compound, symmetry, method, remark, result
3R-WSe2, R3m, GFN1-xTB (tight binding), -, highest zone-centre vibration of the computed cell 309.4 cm⁻¹
In₃Sn, I4/mmm, r2SCAN, -, highest zone-centre vibration of the computed cell 102.3 cm⁻¹
TaVMoWO₁₁, R3m, PET-MAD-S 1.6+D3(BJ) (machine-learned potential), -, highest zone-centre vibration of the computed cell 1037 cm⁻¹; energy of mixing from TaVMo2O11 and TaVW2O11 in the R3m structure -0.218 meV/atom
ZnCdTeSe, Pmm2, PBEsol, -, highest zone-centre vibration of the computed cell 208.8 cm⁻¹; energy of mixing from Cd2TeSe and Zn2TeSe in the P-4m2 structure 7.454 meV/atom
Zr₂SnGeSi₂N₈, Pm, MACE-MPA-0 (machine-learned potential), -, highest zone-centre vibration of the computed cell 762.1 cm⁻¹
In₆Al₂Te₇S, Amm2, MACE-MPA-0 (machine-learned potential), -, highest zone-centre vibration of the computed cell 326.5 cm⁻¹
AuReO₄, I4₁/a, PBEsol, -, highest zone-centre vibration of the computed cell 877.8 cm⁻¹
CdHg₃Te₄, P4̄3m, MACE-MPA-0 (machine-learned potential), -, highest zone-centre vibration of the computed cell 125.0 cm⁻¹; energy of mixing from CdTe and HgTe in the F-43m structure 1.410 meV/atom
ZnCd₃Te₄, P4̄3m, PBE+D3, "doubtful: the pseudopotential, basis or grid may have caused an error", highest zone-centre vibration of the computed cell 154.3 cm⁻¹
Si2GeO6, C2, PBEsol, -, highest zone-centre vibration of the computed cell 1099 cm⁻¹; energy of mixing from SiO2 and GeO2 in the P3221 structure 10.22 meV/atom
CsCrAs2Te7, C2, MACE-MPA-0 (machine-learned potential), -, highest zone-centre vibration of the computed cell 222.9 cm⁻¹
zinc-blende SiGe, -, r2SCAN, -, highest zone-centre vibration of the computed cell 414.3 cm⁻¹
HfV₂TiO₈, Cmm2, PET-OMat-S (machine-learned potential), -, highest zone-centre vibration of the computed cell 766.9 cm⁻¹
InAlO3, R32, PBEsol+D3(BJ), -, highest zone-centre vibration of the computed cell 680.7 cm⁻¹
zinc-blende gallium antimonide, F4̄3m, LDA, -, highest zone-centre vibration of the computed cell 225.9 cm⁻¹
M-yttrium tantalate, C2/c, PBEsol, -, highest zone-centre vibration of the computed cell 804.9 cm⁻¹
Na₃MnCAsO₇, P2₁/m, PET-OMat-S (machine-learned potential), -, highest zone-centre vibration of the computed cell 1481 cm⁻¹
Cs2Cd2I5Br, I4/mmm, r2SCAN, -, highest zone-centre vibration of the computed cell 139.9 cm⁻¹
diamond-cubic Ge, Fd-3m, r2SCAN, -, highest zone-centre vibration of the computed cell 300.6 cm⁻¹
GaAlP₂, Cm, PBEsol, -, highest zone-centre vibration of the computed cell 439.5 cm⁻¹
In₄SbAs₃, P4̄3m, PBEsol, doubtful, highest zone-centre vibration of the computed cell 200.9 cm⁻¹
BeIBr, Ima2, r²SCAN+D3(BJ), -, highest zone-centre vibration of the computed cell 553.0 cm⁻¹; energy of mixing from BeBr2 and BeI2 in the Ibam structure 6.662 meV/atom
Hf3P2Se2S, Amm2, PET-OMat-S (machine-learned potential), -, highest zone-centre vibration of the computed cell 368.8 cm⁻¹
AlB₃P₄, P4̄3m, PBE, -, highest zone-centre vibration of the computed cell 689.0 cm⁻¹; energy of mixing from BP and AlP in the F-43m structure 258.0 meV/atom